Simulation summary

According to PBEsol on HSE06 bands + spin-orbit coupling, tetragonal Al₄P₃As (space group P-4m2) (+1% biaxial strain in the (001) plane) has a 300 K electron mobility averaged within the strain plane of 574.8 cm2/V·s.